Within r2SCAN and r2SCAN+rVV10, Ga1 In1 S1 Se1 in P-3m1, no. 164 is found to have an optical permittivity ε_opt of 6.52, an ionic contribution to the dielectric constant of 2.29, a refractive index n of 2.55, a birefringence magnitude of 0.241, a reflectivity below the band gap of 0.191 and an α_e of 15.8 Å³ per formula unit.